DFT results

| crystal | space group | case | experiment | theory | remark | surface energy [J m⁻²] |
|---|---|---|---|---|---|---|
| Ba₂GaSnN | P2₁/m, No. 11 | (012) face | - | r²SCAN | - | 0.54 |
| Sc₂InN | P6₃/mmc, No. 194 | (0001) face | - | r²SCAN | - | 1.61 |
| CuBC4N4 | P-43m | (211) surface | - | r²SCAN | - | 0.39 |
| HfNi₆Si₄ | R-3m, No. 166 | (10-11) face, without spin polarization | - | PBEsol | - | 2.02 |
| Y₅Ge₃ | P6₃/mcm, No. 193 | (10-12) face | - | r²SCAN | - | 1.16 |
| LaPtSi₂ | Cmcm, No. 63 | (100) face | - | r²SCAN | - | 1.43 |
| NiAl2 | I4/mmm | (100) surface, no spin | - | r²SCAN | - | 1.68 |
| Y3CuGe3 | Imm2 | (110) surface | - | r²SCAN | - | 1.06 |
| body-centered cubic Zr | - | (111) face | Zr (α (hcp), P63/mmc): mean surface energy = 1.9 J/m² | r²SCAN | perhaps lowered by a distortion | 1.51 |
| L10 PdZn | - | (101) face | - | r²SCAN | - | 1.34 |
| CaB₄ | P4/mbm, No. 127 | (110) face | - | LDA | - | 2.44 |
| calcite LuBO₃ | - | (11-26) face | - | r2SCAN+rVV10 | - | 1.27 |
| Fe₃CoGa | Cm, No. 8 | (010) face | - | r2SCAN+rVV10 | - | 2.38 |
| PbSnTe₂ | P4/mmm, No. 123 | (210) face | - | r²SCAN | - | 0.23 |
| Mn₅Co₆Ge | Immm, No. 71 | (001) face | - | r²SCAN | - | 2.15 |
| KZnPO₄ | P2₁, No. 4 | (101) face | - | r²SCAN | - | 0.53 |
| Ca₃Ag₃Zn₈ | Immm, No. 71 | (031) face | - | r2SCAN+rVV10 | - | 1.11 |
| Ca₂Sn₂As₃P | C2, No. 5 | (111) face | - | r2SCAN+rVV10 | perhaps lowered by a distortion | 0.61 |
| TaW₇ | Im-3m, No. 229 | (310) face | - | r²SCAN | - | 4.01 |
| yellow-phase CsSnI3 | Pnma | (001) surface | - | r2SCAN+rVV10 | - | 0.22 |
| Al₂GeSe | I-42d, No. 122 | (110) face | - | r2SCAN+rVV10 | - | 0.85 |
| LiTmTe2 | P-3m1 | (10-13) surface | - | r2SCAN+rVV10 | - | 0.53 |
| CaZrNi2As2 | P-3m1 | (0001) surface, no spin | - | r2SCAN+rVV10 | - | 1.44 |
| GdNiAl2 | Cmcm | (041) surface | - | r²SCAN | - | 1.46 |
| CsSrAsTe₃ | P2₁/c, No. 14 | (011) face | - | r2SCAN+rVV10 | - | 0.33 |
| Sr₃Pd₂Cu | Pnma, No. 62 | (001) face | - | r²SCAN | - | 0.60 |
| CuAlSnS4 | P4122 | (111) surface | - | r²SCAN | may be polar | 0.63 |
| YCuAs₂ | P4/nmm, No. 129 | (112) face | - | r²SCAN | - | 0.98 |
| TiSe₃ | P2₁/m, No. 11 | (10-3) face | - | r2SCAN+rVV10 | - | 0.25 |
| Cu₇AuIn₈Te₁₆ | I-4, No. 82 | (100) face | - | r²SCAN | - | 0.33 |
| TiPt₁₂In₃ | P4/mmm, No. 123 | (114) face | - | r²SCAN | - | 1.63 |
| VO₂(B) | C2/m, No. 12 | (001) face | - | r2SCAN+U | - | 0.58 |